DFT results

Calculations on a defect pair of a gallium antisite on the arsenic site and silicon on the arsenic site in gallium arsenide GaAs (charge 0, spin 1/2, about C1 symmetry, nucleus: As with 4 Ga at 2.45 to 2.47 Å, 4.04 Å from the atom with the most spin) with DFT-HSE06 (remark: sensitive to the k-mesh) yield a ⁷⁵As NQCC of 16.6 MHz, an asymmetry parameter η of 0.74, a ∫(ρ↑ − ρ↓) dV over the atom's Voronoi cell of 0.059 electrons, a s-orbital spin population in the atom's PAW sphere of 0.002 electrons, a net p-electron spin within the atom's projector augmented-wave sphere of 0.033 electrons and a d-orbital spin population in the atom's PAW sphere of 0.001 electrons.

Calculations on a defect pair of arsenic on the silicon site and sulfur on the oxygen site in α-quartz SiO2 (P3221, No. 154) (charge 0, spin 1/2, about C1 symmetry, nucleus: As with 3 O at 1.75 to 1.79 Å and 1 S at 2.34 Å, part of the defect, 2.34 Å from the atom with the most spin) with DFT-HSE06 yield a ⁷⁵As NQCC of -111 MHz, an asymmetry parameter η of 0.75, a ∫(ρ↑ − ρ↓) dV over the atom's Voronoi cell of 0.275 electrons, a s-orbital spin population in the atom's PAW sphere of 0.134 electrons, a net p-electron spin within the atom's projector augmented-wave sphere of 0.052 electrons and a d-orbital spin population in the atom's PAW sphere of 0.013 electrons.